Calculated properties

Ba₂GeAs₂ (P2₁/c) was studied in G0W0@r2SCAN (with r2SCAN's spin-orbit coupling added), where its computed difference between the direct and fundamental band gaps (G0W0+SOC) equals 0.24 eV.

Within G0W0@r2SCAN (with r2SCAN's spin-orbit coupling added), ScIn3S6 (R3) is found to have a computed difference between the direct and fundamental band gaps (G0W0+SOC) of 0.13 eV.

Within G0W0@r2SCAN (with r2SCAN's spin-orbit coupling added), CuPt-ordered InGaP₂ (R3m) is found to have a computed difference between the direct and fundamental band gaps (G0W0+SOC) of 0.00 eV.

Within G0W0@r2SCAN (with r2SCAN's spin-orbit coupling added), MgHgSe₂ (Pmn2₁) is found to have a computed difference between the direct and fundamental band gaps (G0W0+SOC) of 0.00 eV.

alpha-BiTaO₄ was studied in G0W0@r2SCAN (with r2SCAN's spin-orbit coupling added), where its computed difference between the direct and fundamental band gaps (G0W0+SOC) equals 0.00 eV.

Mg₂SnSe₄ (Pnma) was studied in G0W0@r2SCAN (with r2SCAN's spin-orbit coupling added), where its computed difference between the direct and fundamental band gaps (G0W0+SOC) equals 0.00 eV.

ScInTe₃ (R3m) was studied in G0W0@r2SCAN (with r2SCAN's spin-orbit coupling added), where its computed difference between the direct and fundamental band gaps (G0W0+SOC) equals 0.12 eV.

NaInSe2 (R-3m) was studied in G0W0@r2SCAN (with r2SCAN's spin-orbit coupling added), where its computed difference between the direct and fundamental band gaps (G0W0+SOC) equals 0.23 eV.

AlSiP (R3m) was studied in G0W0@r2SCAN, where its computed difference between the direct and fundamental band gaps (G0W0+SOC) equals 0.83 eV.

Within G0W0@r2SCAN (with r2SCAN's spin-orbit coupling added), Bi₆WO₁₂ (R3̄) is found to have a computed difference between the direct and fundamental band gaps (G0W0+SOC) of 0.38 eV.

AgAlTe2 (I-42d) was studied in G0W0@r2SCAN (with r2SCAN's spin-orbit coupling added), where its computed difference between the direct and fundamental band gaps (G0W0+SOC) equals 0.00 eV.

AgCd₂GaS₄ (Pmn2₁) was studied in G0W0@r2SCAN (with r2SCAN's spin-orbit coupling added), where its computed difference between the direct and fundamental band gaps (G0W0+SOC) equals 0.00 eV.